Crystal & Space group & Method & Result \\
\hline
cubic ZnMoTi$_2$ & Fm$\bar{3}$m & r2SCAN & wavelength (dip in reflectance) 570 nm; reflectance (dip in reflectance) 52 % \\
tetragonal Al$_5$Ni$_2$Sc & I4/mmm & r2SCAN & plasma frequency 5.25 eV; rms Fermi velocity 6.50 ×10⁵ m/s; resistivity times mean free path 12.0 ×10⁻¹⁶ Ω m²; lowest plasma frequency 4.07 eV; highest plasma frequency 5.75 eV; resistivity times mean free path along best axis 10.1 ×10⁻¹⁶ Ω m² \\
monoclinic AlAgMg$_5$ & C2/c & r2SCAN & reflectance (450 nm) 85 %; reflectance (550 nm) 84 %; reflectance (633 nm) 84 %; reflectance (650 nm) 84 % \\
orthorhombic InMg$_4$Sr & Pmma & r2SCAN & absorption of a small sphere in water (400 to 700 nm) 11 μm²/μm³; absorption of a small sphere in water (700 to 1350 nm) 2.9 μm²/μm³ \\
monoclinic Fe$_4$GeO$_8$ & C2/m & r²SCAN+U & energy above hull 58 meV/atom; density 4.75 g/cm³ \\
monoclinic GaFe$_2$CrN & C2/m & r2SCAN & plasma frequency 2.54 eV; rms Fermi velocity 2.66 ×10⁵ m/s; resistivity times mean free path 21.1 ×10⁻¹⁶ Ω m²; lowest plasma frequency 2.19 eV; highest plasma frequency 2.71 eV; resistivity times mean free path along best axis 17.9 ×10⁻¹⁶ Ω m² \\
monoclinic Ga$_2$InAu$_3$ & P2$_1$/m & r2SCAN & mean Bader basin volume (Au) 23.3 Å³; mean Bader basin volume (In) 19.3 Å³; mean Bader basin volume (Ga) 14.7 Å³ \\
monoclinic Th(C$_2$O$_4$)$_2$·2H$_2$O & C2/c & r²SCAN+rVV10 shifted to the HSE06 gap & refractive index at 589 nm (at 7° from a) 1.58; refractive index at 589 nm (along b) 1.70; refractive index at 589 nm (nearly perpendicular to the ab plane) 1.76 \\
trigonal Ir$_2$MgSr$_3$O$_9$ & P$\bar{3}$m1 & r2SCAN & log moment slope with log volume 0.26; hydrostatic bulk modulus 159 GPa \\
tetragonal Pt$_9$V$_2$Mg & P4/mmm & r2SCAN & magnetic moment 0.00 μB/atom \\
tetragonal ZnLiCsPo$_2$ & I$\bar{4}$m2 & r²SCAN+rVV10 & energy above hull 0.0 meV/atom; cohesive energy 2.65 eV/atom; density 6.29 g/cm³; formation energy with spin-orbit coupling -0.775 eV/atom \\
monoclinic HfNa$_2$Te$_3$ & C2/m & r²SCAN + SOC & valence spin splitting 0.00 meV; valence spin splitting coefficient α 0.00 eV Å; conduction spin splitting 0.00 meV; conduction spin splitting coefficient α 0.00 eV Å \\